First-principles data

Q: What does DFT-r2SCAN give for KZr$_2$Ni$_2$BiSb$_2$ (#156)?
A: The volumetric mass density is 6.66 g/cm3, the decomposition energy ΔE$_d$ (compound minus competing phases) is 15 meV atom⁻¹ and the atomization energy per atom is 4.27 eV atom⁻¹.

Q: What does DFT-r2SCAN give for SrAlTh$_2$TaO$_9$ (#4)?
A: The volumetric mass density is 8.77 g/cm3, the decomposition energy ΔE$_d$ (compound minus competing phases) is 119 meV atom⁻¹ and the atomization energy per atom is 7.21 eV atom⁻¹.

Q: What does DFT-r2SCAN give for Zr$_2$TiPd (#63)?
A: The volumetric mass density is 7.08 g/cm3, the decomposition energy ΔE$_d$ (compound minus competing phases) is 110 meV atom⁻¹, the atomization energy per atom is 5.30 eV atom⁻¹ and the N(E$_F$) is 0.86 per eV per atom.

Q: What does DFT-r2SCAN give for Sc$_4$GeS$_3$ (#123)?
A: The volumetric mass density is 3.89 g/cm3, the decomposition energy ΔE$_d$ (compound minus competing phases) is 37 meV atom⁻¹ and the N(E$_F$) is 0.39 per eV per atom.

Q: What does r2SCAN+U+rVV10 give for CoAlO$_3$ (#148)?
A: The volumetric mass density is 5.24 g/cm3 and the decomposition energy ΔE$_d$ (compound minus competing phases) is 43 meV atom⁻¹.

Task: estimate the DFT-r2SCAN result for NbMo$_2$Al (#131).
Answer: volumetric mass density 8.17 g/cm3, decomposition energy ΔE$_d$ (compound minus competing phases) 21 meV atom⁻¹, atomization energy per atom 5.58 eV atom⁻¹ and N(E$_F$) 0.53 per eV per atom

Task: estimate the r2SCAN+U result for La$_7$Mo$_7$O$_{30}$ (#2).
Answer: volumetric mass density 6.10 g/cm3 and decomposition energy ΔE$_d$ (compound minus competing phases) 2 meV atom⁻¹

Q: What does optB86b-vdW give for β-arsenic tritelluride (#166)?
A: The volumetric mass density is 6.29 g/cm3.
As measured, As2Te3 (C2/m) has a density of 6 g/cm³ (300 K).